Formula, Case, Theory, Remark, LDOS at E_F (cation plane 19) [per eV per cation], LDOS at E_F (cation plane 20) [per eV per cation], LDOS at E_F (cation plane 21) [per eV per cation], LDOS at E_F (cation plane 22) [per eV per cation], LDOS at E_F (cation plane 23) [per eV per cation], LDOS at E_F (cation plane 24) [per eV per cation]
(001)-oriented SrRuO3/P4mm-BaTiO3/SrRuO3 heterostructure with RuO2-terminated electrodes under short-circuit boundary conditions, "25 cation planes thick, ending in BaO, cubic perovskite SrRuO3 strained to fit the film, abrupt single-domain model, planes counted from the interface that the polarization points away from", r²SCAN+rVV10, not checked against measurements, 1.4e-06, 0.00026, 2.1e-05, 0.0035, 0.00087, 0.054